Simulation summary

| Compound | Theory | Remark | Log10 of the forward rate constant in s⁻¹ (200 °C) | Log10 of the forward rate constant in s⁻¹ (300 °C) | Log10 of the forward rate constant in s⁻¹ (400 °C) |
|---|---|---|---|---|---|
| conversion of cyclo[C(CH3)CH2CH2CH2CH]* to cyclo[C(CH3)CH2CH2CHCH]* plus H* on the (210)-oriented, Si-terminated HfSi slab (axes b < c < a) | harmonic transition-state theory on RPBE//rev-vdW-DF2 | the reactant is unbound in this method, so this means little | 3.4 | 5.1 | 6.3 |